DFT results

Task: estimate the GFN1-xTB (tight binding) result for Pb4SnSe5 (R-3m, no. 166) (biaxially strained by +1% in the (0001) plane, cell otherwise fixed).
Answer: strain energy Es 3.269 meV per atom and mean in-plane stress (negative in compression) 2.028 GPa

Q: What does MACE-MPA-0 (machine-learned potential) give for Mn2Fe3Ni5 (P2/m, no. 10) (biaxially strained by -3% in the (001) plane)?
A: The strain energy Es is 18.71 meV per atom and the mean in-plane stress (negative in compression) is -8.956 GPa.

Q: What does PBEsol give for RbAuO2 (Cmcm, no. 63) (biaxially strained by +2.4% in the (001) plane, cell otherwise fixed)?
A: The strain energy Es is 4.232 meV per atom and the mean in-plane stress (negative in compression) is 1.336 GPa.

Q: What does PET-OMAD-S (machine-learned potential) give for NaSn2As2 (R-3m, no. 166) (biaxially strained by -0.75% in the (0001) plane)?
A: The strain energy Es is 0.791 meV per atom and the mean in-plane stress (negative in compression) is -0.689 GPa.

Task: estimate the PBE result for LuSi2NbO8 (I-4m2, no. 119) (biaxially strained by +3.6% in the (100) plane, cell otherwise fixed).
Answer: strain energy Es 43.16 meV per atom and mean in-plane stress (negative in compression) 15.68 GPa

Q: What does PBEsol give for Te2GeO6 (P21/c, no. 14) (uniaxial strain ε = +2% along [001])?
A: The strain energy Es is 0.516 meV per atom and the applied uniaxial stress (σ > 0 for tension) is 0.682 GPa.

Q: What does GFN1-xTB (tight binding) give for SnPbSi2Ge4 (I-4, no. 82) (biaxially strained by +2% in the (001) plane, cell otherwise fixed)?
A: The strain energy Es is 8.990 meV per atom and the mean in-plane stress (negative in compression) is 2.649 GPa.

Task: estimate the PET-OMat-S (machine-learned potential) result for ordered CdS0.5Se0.5 (P-4m2, no. 115) (biaxially strained by +1.5% in the (001) plane).
Answer: strain energy Es 1.700 meV per atom and mean in-plane stress (negative in compression) 0.643 GPa

Task: estimate the SevenNet-l3i5 (machine-learned potential) result for ordered AlP0.75As0.25 (R3m, no. 160) (uniaxial strain ε = -1% along [1-100]).
Answer: strain energy Es 0.708 meV per atom and applied uniaxial stress (σ > 0 for tension) -1.060 GPa

Q: What does PET-MAD-S 1.6 (machine-learned potential) give for Al3As2Sb (Imm2, no. 44) (+2.25% [100]/[001] shear strain)?
A: The strain energy Es is 2.028 meV per atom and the σ_shear is 1.098 GPa.

Q: What does SevenNet-0 (machine-learned potential) give for ordered GeS0.5Se1.5 (C2, no. 5) (biaxially strained by +2% in the (100) plane)?
A: The strain energy Es is 0.861 meV per atom and the mean in-plane stress (negative in compression) is 0.241 GPa.

Task: estimate the r2SCAN result for HfWO5 (C2, no. 5) (biaxially strained by +1.2% in the (100) plane).
Answer: strain energy Es 2.738 meV per atom and mean in-plane stress (negative in compression) 3.332 GPa

Q: What does MACE-MPA-0+D3(BJ) (machine-learned potential) give for LaPbAlTiO6 (F-43m, no. 216) (uniaxial strain ε = +3% along [001])?
A: The strain energy Es is 6.853 meV per atom and the applied uniaxial stress (σ > 0 for tension) is 6.122 GPa.

Task: estimate the PBEsol result for a 2D sheet of Hf2ZrSe6 (in-plane εxx = εyy = -1.5%).
Answer: strain energy Es 5.134 meV per atom and mean in-plane stress (σxx + σyy)/2 (negative in compression) -1.371 N/m

Task: estimate the PBEsol result for ordered In0.5Ga0.5P0.5Sb0.5 (Pmm2, no. 25) (biaxially strained by +2.4% in the (100) plane).
Answer: strain energy Es 11.33 meV per atom and mean in-plane stress (negative in compression) 2.625 GPa

Q: What does PBEsol give for ScIn3Al2N6 (Cm, no. 8) (+1.2% [100]/[010] shear strain)?
A: The strain energy Es is 0.351 meV per atom and the σ_shear is 0.699 GPa.